r²SCAN run on monoclinic RbOsNbO6 [Cm] finished: Curie temperature TC = 118 K, magnetic transition temperature (MFA) = 539 K, Curie-Weiss temperature θCW = -488 K, bandwidth of spin-wave excitations = 206 meV
r²SCAN+U+rVV10 run on MoSe2Cl12 [Fdd2] finished: Curie temperature TC = 0.55 K, magnetic transition temperature (MFA) = 1.7 K, Curie-Weiss temperature θCW = 1.7 K, bandwidth of spin-wave excitations = 1.2 meV
r²SCAN+rVV10 run on K3Y2CrSe6 [C2/m] finished: Curie temperature TC = 7.3 K, magnetic transition temperature (MFA) = 15 K, Curie-Weiss temperature θCW = 15 K, bandwidth of spin-wave excitations = 3.9 meV
r²SCAN run on orthorhombic Cs5Fe3O6 [P212121] finished: Curie temperature TC = 459 K, magnetic transition temperature (MFA) = 1030 K, Curie-Weiss temperature θCW = -981 K, bandwidth of spin-wave excitations = 165 meV, spin wave stiffness D = 768 meV Å², exchange stiffness A = 2.9 pJ/m